PBEsol gives a (100) film of IrNi4 (about 8 Å thick ({310} on the underlying cubic axes), with Pt for the outermost Ni) a workfunction of 5.32 eV.
HISS+SOC predicts that the (10-10) face of hexagonal ScRuSi (5.9 Å thin film) has a workfunction of 4.02 eV.
BEEF-vdW gives the (1 0 0) face of tetragonal intermetallic Cu3In (I4/mmm) (3.8 Å thin film) a workfunction of 4.34 eV.
PBEsol gives the (10-10) face of rhombohedral intermetallic RuIr3 (R-3m) (7.8 Å thin film) a workfunction of 5.17 eV.
r2SCAN gives the (100) surface of Hf5C4N (C2/m) (9.4 Å film) a workfunction of 4.11 eV.
r2SCAN gives the (1 1 0) face of orthorhombic NiSnSb (nickel tin antimonide) (Pmn2_1) (8.7 Å thin film) a workfunction of 4.48 eV.
HSE12 gives the (0 0 1) face of orthorhombic intermetallic LuSn2 (Cmcm) (6.4 Å thin film) a workfunction of 4.07 eV.
r2SCAN gives the (0 0 1) face of monoclinic intermetallic Sr3Au2Ga4 (C2/m) (16.9 Å thin film) a workfunction of 2.49 eV.
r2SCAN gives the (11-20) face of rhombohedral intermetallic ScZr2Rh4Zn (R-3m) (6.7 Å thin film) a workfunction of 4.16 eV.
r2SCAN gives the (1 0 1) face of tetragonal intermetallic NiAu4Ag (P4/mmm) (11.1 Å thin film) a workfunction of 4.96 eV.
r²SCAN+D3(BJ) predicts that the (0 0 1) face of orthorhombic Ti2NbSi6 (titanium niobium silicide) (C222) (6.6 Å thin film) has a workfunction of 3.82 eV.
r²SCAN+rVV10 gives the (001) surface of NiSeS (P213) (8.5 Å film) a workfunction of 4.93 eV.
LDA predicts that a (001) film of Fe4Al3 (about 10 Å thick ({100} on the underlying cubic axes), with In for the outermost Al) has a workfunction of 4.29 eV.
r²SCAN+rVV10 gives the (1 1 0) face of tetragonal intermetallic Ti3FeRh2 (P4/mmm) (8.2 Å thin film) a workfunction of 4.44 eV.
BLYP gives the (10-10) surface of MoPd2Au2 (P-3m1) (7.2 Å film) a workfunction of 4.53 eV.
LDA predicts that the (1 1 0) face of monoclinic intermetallic Au2Ag7Ga2 (C2/m) (9.3 Å thin film) has a workfunction of 4.68 eV.